Crystal	Space group	Method	Result
CaCr4(PO4)4	P1	r²SCAN+U	C11 131 GPa; C12 28.0 GPa; C13 47.4 GPa; C22 202 GPa; C23 42.3 GPa; C33 183 GPa
IrWNb6	Amm2, #38	r²SCAN	C44 55.7 GPa; C55 110 GPa; C66 66.5 GPa
PtK2H4	P4_2/mnm, #136	r²SCAN	C11 31.3 GPa; C12 12.8 GPa; C13 11.4 GPa; C33 27.4 GPa; C44 8.0 GPa; C66 10.1 GPa
SnIn2Cu2	C2/c, #15	r²SCAN	C46 11.7 GPa
Ga4Cu2Y3	C2/m, #12	r²SCAN	C44 66.0 GPa; C55 44.3 GPa; C66 65.0 GPa; C15 -19.7 GPa; C25 0.8 GPa; C35 -20.2 GPa
RuNi2Na3O6	C2/m, #12	r²SCAN+U	C46 11.9 GPa
Ni16Zr6Si7 G-phase	-	r²SCAN	C11 363 GPa; C12 126 GPa; C44 104 GPa
Co2Na4Rb2O5	P4_2/mnm, #136	r²SCAN+U	C11 85.0 GPa; C12 35.0 GPa; C13 32.1 GPa; C33 63.2 GPa; C44 2.9 GPa; C66 30.2 GPa